{"compound": "Ba₂Pt₃PdGa₄", "space_group": "C222", "system": "neutral Pt_Ga (site 2 of 3), 30 atoms/cell", "method": "r2SCAN+SOC", "N(E) within ~0.4 eV of EF [states/eV per atom]": 0.474}
{"compound": "Au₄Ag₄GaSn₁₅", "space_group": "P1", "method": "rev-vdW-DF2", "N(E) within ~0.4 eV of EF [states/eV per atom]": 0.442}